Relaxed structures from a DFT study of F on C's site at the C core of the 90° Shockley partial in SiC (F-43m)

They can include metastable forms and reference structures, such as a clean host or a free molecule. Learned potentials proposed many of the starting structures, and made any amorphous part.

The defect in the dipole's cell (C287FSi288, charge +1), relaxed in r2SCAN:
576
Lattice="15.0888 -15.1411 0.0158 16.9147 15.1411 -0.0209 0 0 12.3218" pbc="T T T"
C 8.441 -7.885 0.012
C 19.137 -7.868 0.006
Si 15.61 -7.254 0.007
Si 20.905 -7.256 0.006
C 15.65 -5.363 0.009
C 20.93 -5.382 0.017
Si 22.698 -4.795 0.037
Si 6.602 -4.694 0.007
Si 17.437 -4.731 0.01
C 6.525 -2.804 0.003
C 12.2 -2.825 0.003
C 17.548 -2.842 0.011
Si 2.873 -2.194 0.003
Si 14.039 -2.198 0.007
Si 19.343 -2.211 0.011
C 2.61 -0.308 0.025
C 14.299 -0.315 0.009
C 19.591 -0.326 -0.002
Si 16.096 0.323 0.002
Si 6.049 0.361 0.015
C 16.278 2.211 0.007
C 21.652 2.174 0.017
C 11.071 2.344 -0.005
Si 18.075 2.845 0.009
Si 12.824 2.895 0.004
C 18.152 4.736 0.006
C 23.542 4.678 0.025
C 12.868 4.761 0.006
Si 25.345 5.328 0
Si 14.629 5.375 0.004
Si 19.946 5.362 0.011
C 9.339 7.242 -0.004
C 14.637 7.254 0
C 19.966 7.257 0.001
Si 11.103 7.847 0.011
Si 16.401 7.888 -0.004
Si 21.755 7.889 0.002
C 11.08 9.72 0.031
C 16.363 9.775 -0.014
C 21.732 9.789 -0.009
Si 12.828 10.354 -0.01
Si 18.128 10.411 -0.015
C 22.76 -2.918 0.061
Si 10.916 0.498 0.141
Si 23.497 2.758 0.077
Si 24.504 -2.33 0.177
C 25.031 -0.508 0.685
Si 8.814 0.503 1.167
C 26.571 -0.498 1.312
C 9.412 -2.733 1.449
C 13.045 -12.936 1.531
Si 14.81 -12.295 1.541
C 14.735 -10.407 1.544
C 20.029 -10.368 1.531
Si 11.129 -9.802 1.547
Si 16.504 -9.772 1.546
C 11.13 -7.887 1.544
C 16.491 -7.885 1.547
C 21.776 -7.884 1.541
Si 12.931 -7.253 1.547
Si 18.261 -7.251 1.548
C 12.969 -5.353 1.549
C 7.551 -5.297 1.544
Si 9.37 -4.66 1.507
C 3.824 -2.812 1.548
Si 26.968 -2.335 1.539
Si 11.342 -2.152 1.529
C 22.135 -0.382 1.546
C 16.922 -0.316 1.549
Si 18.732 0.318 1.536
Si 30.163 0.312 1.485
C 3.257 2.229 1.529
C 13.648 2.217 1.546
C 8.447 2.317 1.467
Si 26.258 2.732 1.543
Si 15.424 2.848 1.549
Si 4.98 2.903 1.515
Si 10.199 2.943 1.527
C 15.495 4.735 1.545
C 26.238 4.667 1.534
C 10.219 4.793 1.539
Si 6.695 5.398 1.509
Si 11.989 5.375 1.542
Si 17.273 5.37 1.545
C 11.99 7.241 1.547
C 17.29 7.26 1.538
C 22.666 7.254 1.545
Si 13.749 7.869 1.539
Si 19.07 7.895 1.538
C 13.715 9.747 1.532
C 19.04 9.79 1.529
Si 15.464 10.394 1.523
Si 20.821 10.432 1.529
C 15.367 12.281 1.504
Si 17.108 12.931 1.509
C 16.877 14.822 1.501
Si 23.546 -7.302 1.553
Si 7.545 -7.229 1.555
C 23.546 -5.455 1.564
C 18.294 -5.369 1.551
Si 25.294 -4.851 1.616
Si 20.065 -4.755 1.555
Si 14.775 -4.73 1.55
C 20.147 -2.869 1.557
C 14.883 -2.837 1.555
Si 21.914 -2.274 1.577
Si 16.697 -2.203 1.551
Si 5.61 -2.144 1.564
C 5.333 -0.257 1.61
C 11.76 -0.301 1.593
Si 3.477 0.344 1.557
Si 13.504 0.326 1.566
C 18.947 2.206 1.552
Si 20.772 2.822 1.561
C 20.838 4.721 1.555
Si 22.647 5.335 1.567
C 25.273 -3.009 1.695
C 24.363 2.107 1.654
Si 23.873 0.235 1.908
C 9.094 -0.277 2.896
Si 27.426 0.268 2.928
Si 8.604 -2.104 3.022
C 29.288 -0.337 2.988
C 27.243 2.164 3.046
Si 29.034 2.823 3.047
Si 7.576 2.944 3.015
C 7.578 4.799 3.044
Si 14.473 12.915 3.036
C 15.71 -12.927 3.08
Si 17.462 -12.287 3.088
C 12.05 -10.421 3.082
C 17.393 -10.403 3.085
Si 13.835 -9.781 3.083
Si 19.148 -9.762 3.081
C 8.442 -7.882 3.092
C 13.824 -7.887 3.085
C 19.131 -7.889 3.085
Si 15.609 -7.256 3.086
Si 20.894 -7.278 3.084
Si 10.238 -7.228 3.081
C 15.648 -5.366 3.089
C 20.905 -5.419 3.091
C 10.259 -5.302 3.07
Si 22.669 -4.854 3.095
Si 12.084 -4.704 3.088
Si 17.432 -4.735 3.09
Si 6.653 -4.635 3.09
C 22.677 -3.026 3.099
C 27.859 -2.911 3.076
C 12.169 -2.806 3.1
C 17.536 -2.847 3.093
C 6.646 -2.668 3.089
Si 2.866 -2.197 3.081
Si 14.028 -2.192 3.099
Si 19.321 -2.222 3.093
C 2.618 -0.307 3.08
C 14.296 -0.309 3.124
C 19.535 -0.332 3.088
Si 0.818 0.323 3.057
Si 10.867 0.344 3.096
Si 16.098 0.324 3.106
Si 21.322 0.273 3.064
C 11.015 2.235 3.063
C 16.281 2.213 3.092
C 21.649 2.163 3.117
C 5.819 2.35 3.067
Si 12.79 2.85 3.08
Si 18.077 2.847 3.092
C 12.847 4.73 3.082
C 18.155 4.74 3.087
C 23.542 4.688 3.126
Si 25.35 5.334 3.081
Si 9.342 5.392 3.075
Si 14.618 5.359 3.083
Si 19.95 5.368 3.091
C 9.34 7.246 3.083
C 14.63 7.242 3.079
C 19.975 7.271 3.081
Si 11.111 7.834 3.094
Si 16.396 7.882 3.077
Si 21.77 7.91 3.082
C 11.099 9.686 3.111
C 16.36 9.77 3.066
C 21.762 9.831 3.071
Si 12.834 10.349 3.078
Si 18.125 10.408 3.066
C 18.024 12.297 3.052
Si 24.358 -2.359 3.242
Si 6.011 0.5 3.213
Si 23.522 2.77 3.18
C 23.837 -0.523 3.722
Si 8.104 0.508 4.251
C 22.311 -0.501 4.439
C 26.767 -0.384 4.494
C 13.037 -12.938 4.609
Si 14.809 -12.299 4.62
C 14.734 -10.409 4.625
C 20.027 -10.364 4.631
Si 11.152 -9.777 4.623
Si 16.504 -9.774 4.626
C 11.142 -7.872 4.62
C 16.489 -7.887 4.627
C 21.778 -7.882 4.624
Si 18.259 -7.255 4.625
Si 23.547 -7.292 4.638
Si 7.544 -7.228 4.633
Si 12.938 -7.246 4.624
C 12.976 -5.351 4.624
C 18.29 -5.375 4.63
C 23.55 -5.435 4.644
C 7.551 -5.3 4.63
Si 20.061 -4.768 4.628
Si 9.367 -4.662 4.622
Si 14.779 -4.729 4.629
C 20.14 -2.892 4.633
C 3.805 -2.83 4.618
C 14.892 -2.84 4.633
C 9.405 -2.735 4.62
Si 21.907 -2.331 4.617
Si 26.977 -2.279 4.596
Si 16.703 -2.203 4.635
Si 5.574 -2.144 4.625
C 16.944 -0.317 4.642
Si 3.413 0.335 4.642
Si 18.741 0.319 4.632
Si 30.16 0.31 4.553
C 3.249 2.229 4.619
C 13.636 2.22 4.628
C 18.946 2.208 4.635
C 8.436 2.319 4.551
Si 15.42 2.846 4.629
Si 20.766 2.829 4.635
Si 26.345 2.815 4.619
Si 4.975 2.908 4.619
Si 10.192 2.896 4.601
C 15.492 4.735 4.626
C 20.837 4.726 4.635
C 26.28 4.714 4.613
C 10.215 4.763 4.611
Si 22.642 5.348 4.645
Si 6.697 5.396 4.595
Si 11.985 5.359 4.624
Si 17.271 5.368 4.626
C 11.992 7.223 4.628
C 17.288 7.258 4.62
C 22.664 7.262 4.628
Si 13.751 7.859 4.619
Si 19.067 7.891 4.62
C 13.723 9.735 4.611
C 19.035 9.783 4.609
Si 15.467 10.394 4.603
Si 20.814 10.424 4.609
C 15.375 12.285 4.584
Si 17.114 12.933 4.59
C 16.889 14.824 4.573
Si 25.31 -4.848 4.658
C 25.297 -2.995 4.693
Si 11.3 -2.154 4.656
C 5.158 -0.283 4.68
C 11.579 -0.27 4.701
Si 13.439 0.338 4.66
C 24.564 2.14 4.722
Si 25.031 0.255 4.859
C 7.823 -0.284 5.962
Si 27.583 0.263 6.04
C 27.861 -2.926 6.133
Si 8.32 -2.138 6.093
C 19.655 -0.335 6.133
C 29.365 -0.341 6.107
Si 21.511 0.27 6.076
C 27.271 2.156 6.145
C 5.87 2.256 6.144
Si 29.049 2.832 6.141
Si 7.585 2.931 6.103
C 7.577 4.789 6.13
Si 9.342 5.381 6.15
C 16.362 9.776 6.15
Si 12.839 10.343 6.145
Si 18.127 10.412 6.148
C 18.027 12.301 6.139
Si 14.483 12.906 6.122
C 15.703 -12.926 6.165
Si 17.455 -12.285 6.169
C 12.055 -10.414 6.164
C 17.393 -10.397 6.167
Si 13.839 -9.776 6.166
Si 19.146 -9.743 6.163
C 8.444 -7.881 6.173
C 13.826 -7.882 6.167
C 19.138 -7.868 6.166
Si 15.611 -7.252 6.168
Si 20.906 -7.256 6.164
Si 10.244 -7.238 6.161
C 15.651 -5.361 6.171
C 20.932 -5.38 6.171
C 10.275 -5.327 6.15
Si 22.702 -4.795 6.179
Si 6.601 -4.693 6.169
Si 12.095 -4.714 6.165
Si 17.438 -4.732 6.171
C 22.765 -2.904 6.182
C 6.524 -2.803 6.165
C 12.202 -2.823 6.167
C 17.551 -2.842 6.175
Si 2.873 -2.194 6.167
Si 14.042 -2.197 6.174
Si 19.347 -2.219 6.168
C 2.608 -0.307 6.19
C 14.305 -0.313 6.178
Si 0.803 0.322 6.16
Si 16.107 0.324 6.175
Si 6.047 0.361 6.176
C 16.281 2.212 6.172
C 21.691 2.163 6.151
C 11.07 2.344 6.157
Si 18.079 2.845 6.173
Si 23.538 2.77 6.194
Si 12.823 2.895 6.167
C 18.153 4.735 6.17
C 23.551 4.683 6.184
C 12.867 4.761 6.168
Si 25.355 5.336 6.156
Si 14.628 5.376 6.167
Si 19.947 5.359 6.172
C 9.34 7.239 6.159
C 14.636 7.255 6.164
C 19.965 7.256 6.164
Si 11.111 7.829 6.166
Si 16.4 7.889 6.159
Si 21.754 7.891 6.165
C 11.097 9.687 6.175
C 21.731 9.791 6.154
Si 24.538 -2.357 6.254
Si 10.915 0.498 6.304
C 25.102 -0.541 6.6
Si 8.812 0.503 7.329
C 26.594 -0.506 7.414
C 9.412 -2.732 7.61
C 8.447 2.317 7.628
C 13.044 -12.936 7.699
Si 14.811 -12.295 7.706
C 14.736 -10.406 7.707
C 20.029 -10.365 7.692
Si 11.135 -9.802 7.706
Si 16.506 -9.77 7.708
C 11.132 -7.887 7.704
C 16.495 -7.882 7.708
C 21.776 -7.879 7.702
Si 12.934 -7.252 7.708
Si 23.544 -7.298 7.713
Si 7.546 -7.23 7.716
Si 18.266 -7.247 7.708
C 12.973 -5.351 7.711
C 18.303 -5.362 7.711
C 23.546 -5.44 7.722
C 7.551 -5.298 7.705
Si 25.314 -4.895 7.738
Si 9.37 -4.66 7.668
Si 14.781 -4.727 7.713
Si 20.076 -4.745 7.71
C 20.177 -2.856 7.714
C 3.823 -2.812 7.712
C 14.894 -2.834 7.719
Si 21.948 -2.26 7.709
Si 26.996 -2.34 7.668
Si 11.343 -2.151 7.692
Si 16.716 -2.201 7.717
Si 5.609 -2.143 7.727
C 22.236 -0.363 7.698
C 16.969 -0.315 7.712
Si 3.476 0.344 7.721
Si 13.504 0.328 7.729
Si 18.806 0.314 7.704
Si 23.968 0.267 7.693
Si 30.156 0.312 7.666
C 3.257 2.23 7.691
C 13.648 2.219 7.708
C 18.969 2.202 7.708
Si 26.289 2.733 7.69
Si 20.794 2.808 7.713
Si 4.98 2.904 7.677
Si 10.198 2.943 7.689
Si 15.424 2.851 7.711
C 15.495 4.738 7.707
C 20.847 4.71 7.71
C 26.243 4.663 7.69
C 10.219 4.793 7.702
Si 22.652 5.33 7.725
Si 6.695 5.401 7.671
Si 11.989 5.375 7.707
Si 17.273 5.37 7.707
C 11.989 7.239 7.713
C 17.289 7.261 7.701
C 22.668 7.251 7.707
Si 13.748 7.87 7.704
Si 19.07 7.894 7.7
C 13.712 9.75 7.699
C 19.039 9.789 7.692
Si 15.463 10.396 7.689
Si 20.82 10.433 7.692
C 15.366 12.282 7.674
Si 17.106 12.932 7.677
C 16.872 14.822 7.676
C 25.311 -3.056 7.775
C 5.332 -0.257 7.773
C 11.76 -0.299 7.755
C 24.391 2.083 7.798
F 24.474 -0.751 9.11
C 9.093 -0.277 9.056
Si 27.343 0.257 9.119
C 15.71 -12.925 9.244
C 12.044 -10.427 9.244
C 17.395 -10.398 9.247
Si 13.833 -9.782 9.246
Si 19.151 -9.756 9.243
C 13.825 -7.887 9.246
C 19.138 -7.878 9.247
Si 15.612 -7.253 9.248
Si 20.901 -7.264 9.246
Si 10.238 -7.232 9.242
C 10.26 -5.304 9.231
Si 12.085 -4.704 9.249
C 27.837 -2.897 9.245
C 6.646 -2.669 9.25
Si 2.865 -2.197 9.244
Si 8.603 -2.104 9.182
C 2.616 -0.306 9.244
C 29.236 -0.338 9.168
Si 0.815 0.325 9.226
C 11.014 2.236 9.224
C 16.287 2.213 9.248
C 27.225 2.154 9.212
C 5.82 2.352 9.228
Si 18.086 2.844 9.248
Si 29.026 2.816 9.213
Si 7.576 2.946 9.176
Si 12.789 2.852 9.242
C 12.846 4.733 9.246
C 18.159 4.737 9.245
C 7.578 4.802 9.205
Si 25.351 5.324 9.24
Si 9.341 5.396 9.236
Si 14.618 5.362 9.245
Si 19.954 5.362 9.248
C 14.629 7.244 9.243
C 9.338 7.253 9.244
C 19.976 7.266 9.239
Si 16.396 7.883 9.239
Si 21.771 7.906 9.242
C 16.358 9.771 9.23
C 21.763 9.829 9.232
Si 12.828 10.356 9.243
Si 18.123 10.408 9.229
C 18.022 12.297 9.218
Si 14.459 12.918 9.205
Si 17.463 -12.284 9.25
C 8.443 -7.889 9.252
C 15.657 -5.362 9.25
C 20.917 -5.393 9.253
Si 22.676 -4.827 9.26
Si 17.445 -4.728 9.253
Si 6.653 -4.636 9.251
C 22.719 -2.95 9.261
C 12.171 -2.806 9.261
C 17.566 -2.839 9.256
Si 24.455 -2.545 9.282
Si 14.032 -2.19 9.258
Si 19.366 -2.211 9.265
C 14.305 -0.307 9.28
C 19.637 -0.327 9.265
Si 10.865 0.345 9.256
Si 16.114 0.325 9.26
Si 21.478 0.285 9.305
C 21.668 2.172 9.281
Si 23.51 2.749 9.335
C 23.55 4.668 9.279
Si 11.108 7.838 9.259
C 11.089 9.698 9.277
Si 6.012 0.501 9.374
Si 8.105 0.51 10.412
C 26.581 -0.38 10.7
Si 30.133 0.311 10.719
C 8.437 2.32 10.711
C 15.362 12.287 10.749
C 16.872 14.825 10.736
C 13.028 -12.939 10.773
Si 14.804 -12.299 10.782
C 14.732 -10.409 10.786
C 20.028 -10.361 10.792
Si 11.141 -9.79 10.786
Si 16.504 -9.771 10.787
C 11.136 -7.881 10.781
C 16.493 -7.883 10.789
C 21.778 -7.877 10.785
Si 12.935 -7.251 10.785
Si 23.545 -7.286 10.799
Si 7.545 -7.233 10.793
Si 18.265 -7.247 10.788
C 12.975 -5.354 10.784
C 18.304 -5.363 10.793
C 23.541 -5.422 10.808
C 7.551 -5.303 10.79
Si 25.295 -4.837 10.834
Si 9.367 -4.664 10.783
Si 14.781 -4.729 10.789
Si 20.08 -4.743 10.8
C 20.193 -2.861 10.805
C 3.806 -2.831 10.778
C 14.896 -2.84 10.791
C 9.405 -2.736 10.78
Si 26.95 -2.257 10.776
Si 11.299 -2.155 10.815
Si 16.711 -2.202 10.791
Si 21.983 -2.248 10.835
Si 5.575 -2.145 10.786
C 22.364 -0.407 10.835
C 5.16 -0.282 10.84
C 16.952 -0.316 10.791
Si 3.416 0.336 10.802
Si 13.44 0.338 10.814
Si 18.757 0.318 10.79
C 3.251 2.23 10.779
C 13.637 2.22 10.786
C 18.949 2.209 10.792
Si 15.422 2.846 10.785
Si 20.766 2.83 10.806
Si 26.315 2.78 10.784
Si 4.977 2.91 10.78
Si 10.193 2.899 10.762
C 15.493 4.734 10.785
C 20.837 4.725 10.794
C 26.261 4.69 10.777
C 10.215 4.766 10.771
Si 22.644 5.339 10.805
Si 6.697 5.4 10.756
Si 11.983 5.365 10.788
Si 17.273 5.366 10.784
C 11.987 7.234 10.795
C 17.289 7.256 10.779
C 22.665 7.255 10.785
Si 13.748 7.864 10.783
Si 19.069 7.889 10.779
C 13.714 9.742 10.776
C 19.036 9.782 10.768
Si 15.462 10.396 10.767
Si 20.815 10.423 10.769
Si 17.105 12.933 10.753
C 25.255 -2.942 10.861
C 11.579 -0.271 10.859
C 24.497 2.097 10.882
Si 24.758 0.247 11.273
C 7.825 -0.284 12.122
Si 27.507 0.262 12.215
C 15.704 -12.926 12.323
Si 17.456 -12.284 12.329
C 12.046 -10.418 12.326
C 17.393 -10.397 12.328
Si 13.833 -9.779 12.328
Si 19.146 -9.743 12.325
C 13.823 -7.884 12.327
Si 10.241 -7.242 12.322
C 10.274 -5.33 12.31
Si 12.093 -4.716 12.324
C 27.833 -2.915 12.306
Si 8.321 -2.138 12.253
C 29.317 -0.34 12.261
Si 0.805 0.323 12.314
Si 21.434 0.279 12.308
C 27.245 2.154 12.313
C 5.872 2.257 12.304
Si 29.032 2.828 12.304
Si 7.586 2.932 12.264
C 7.577 4.79 12.29
Si 9.343 5.384 12.309
C 18.028 12.299 12.296
Si 14.462 12.909 12.286
